Within DFT-r2SCAN, SnSc6As2Se3 (space group C2/m, #12) is found to have a Drude plasma frequency of 3.66 eV, a root-mean-square Fermi velocity of 5.48 ×10⁵ m/s, a ρλ of 21.1 ×10⁻¹⁶ Ω m², a ħω_p,min of 3.36 eV, a largest intraband plasma frequency of 3.81 eV and a resistivity–mean free path product along the best axis of 19.1 ×10⁻¹⁶ Ω m².
ZnRuZrSc (space group P4mm, #99) was studied in DFT-r2SCAN, where its Drude plasma frequency equals 4.01 eV, its root-mean-square Fermi velocity equals 4.09 ×10⁵ m/s, its ρλ equals 14.0 ×10⁻¹⁶ Ω m², its ħω_p,min equals 3.93 eV, its largest intraband plasma frequency equals 4.15 eV and its resistivity–mean free path product along the best axis equals 13.8 ×10⁻¹⁶ Ω m².